First-principles data

amorphous phase of In-Ga-Zn-O with 4:2:3 cation stoichiometry, In atom (bonded to 5 O; 3.58 Å from the defect) at an O vacancy (charge 0; the missing O was bonded to 2 In and 2 Zn; nearest metals Zn at 1.8 Å, In at 1.9 Å, Zn at 2.1 Å, In at 2.4 Å and Ga at 3.4 Å) | r²SCAN (remark: not checked against measurements; a learned potential made the glass; with the core hole its sign may differ) | initial-state indium 1s core-electron binding energy minus its mean value in the film without defects 0.16 eV | initial-state contribution to the In 1s binding energy shift, referenced to the same atom with no defect present 0.04 eV
bare Al(111), ordered monolayer of the thiol C18H38S (R-SH → RS* + ½ H2, R = octadecyl), 4.84 molecules per nm², 1 per cell | optB88-vdW on rev-vdW-DF2 geometries (remark: not checked against measurements; noisy by about 0.05 eV) | Φ_bare 4.26 eV
zinc-blende CdTe, missing Cd atom (VCd), charge -2, atom: Te with 3 Cd at 2.78 Å, 2.6 Å from the defect | PBEsol ΔSCF on r2SCAN geometries (remark: such values missed their lab check, which had only other elements) | Te 3d core-level shift relative to the perfect crystal -0.88 eV
orthorhombic NiSi [Pnma], vacancy-mediated migration of Cd, replacing silicon, paired with a silicon vacancy, b the shortest and c the longest axis | RPBE on r2SCAN geometries (remark: the same calculation in r2SCAN missed its lab check; an upper bound) | Ea for diffusion at constant cv 1.33 eV
interstitial In near the interface of amorphous HfO2 on amorphous In3GaZn2O8, 0.5 Å into the amorphous HfO2 from interface 1, bonded to 5 O at charge +3, bonded to 5 O + 1 Zn at charge +1 | HISS (remark: one site in one model; a metastable level in HSE06; includes a wider rearrangement of the stack; the defect moves or rebonds away from this site; not converged with the cell's size; the same calculation in HSE06 missed its lab check) | ε(+2/+1) − E_VBM, a-In3GaZn2O8 1.95 eV
Al vacancy near the interface of SiO2 on polar Al0.25Ga0.75N surfaces, d = 3.1 Å from interface 1 on the Al0.25Ga0.75N side, metal-polar Al0.25Ga0.75N (0001) contacting SiO2, 4×N coordination | TASK (remark: one site in one model; the same calculation in HSE06 missed its lab check) | thermodynamic charge transition level ε(0/-1) referenced to the Al0.25Ga0.75N valence band maximum 0.44 eV
(101)[010] symmetric tilt grain boundary in C11b MoSi2, elongated normal to the grain boundary at 0 K with transverse dimensions constrained, 30-site bicrystal of least width 3.2 Å, boundaries separated by 15 Å, 450 eV plane-wave cutoff, strain based on the clean bicrystal's length, positive values tensile | GGA-PBEsol | normal stress σn (ε = 0%) 0.4 GPa | normal stress σn (ε = 3%) 12.3 GPa | normal stress σn (ε = 6%) 22.1 GPa | normal stress σn (ε = 9%) 29.7 GPa | normal stress σn (ε = 12%) 35.3 GPa | normal stress σn (ε = 15%) 38.6 GPa
amorphous SiO2 with 4.1 OH per nm², I atom (in GeI2; bonded to Ge; one of 2 alike) of the adsorbed product of the step O-H* + O-GeI3* → (O)2GeI2* + HI (earlier: GeI4 binds at O-H and loses I as HI), coverage 0.69 per nm² | HSE06 ΔSCF on r2SCAN+rVV10 geometries (remark: not checked against measurements; one small patch, and a learned potential made the glass; the surface is metastable, as it has a lower form; the product may have lower forms) | I 3d5/2 binding energy shift relative to I bonded to Ge in gas-phase GeI4 0.12 eV